{"compound": "Ti3CAsN", "space_group": "P-3m1", "system": "neutral V_Ti defect (next to 3 C), 48-atom supercell", "method": "DFT-HSE06", "density of states within about 0.4 eV of the Fermi energy [states/eV per atom]": 0.272}
{"compound": "WCuAl", "space_group": "P3112", "system": "(0001) surface, 8.5 Å film", "method": "DFT-PBEsol", "WF [eV]": 4.57}
{"compound": "BaCrO4 (001)", "space_group": "Cmcm", "system": "slab thickness = 11.9 Å", "method": "LDA+U", "electron affinity [eV]": 4.25}
{"compound": "Ba2HgAsSb", "space_group": "P21/m", "method": "PET-OMat-S (machine-learned potential)", "Voigt–Reuss–Hill shear modulus [GPa]": 12.85, "E_VRH [GPa]": 32.93, "Poisson's ratio (Voigt–Reuss–Hill average)": 0.282, "longitudinal wave velocity of the polycrystalline aggregate [km s⁻¹]": 2.680, "isotropic aggregate VS [km s⁻¹]": 1.478, "Debye temperature from elastic constants [K]": 145.9}